r2SCAN run on HfB2 [P6/mmm], migration of the W interstitial (remark: not checked against measurements) finished: energy cost of the true interstitial over the most stable form, where it replaces a host atom on its site = 0.71 eV
optB86b-vdW on r2SCAN geometries run on TiSi2 [Fddd], migration of the Ta interstitial, cell setting with a < b < c (remark: not checked against measurements) finished: energy cost of the true interstitial over the most stable form, where it replaces a host atom on its site = 0.49 eV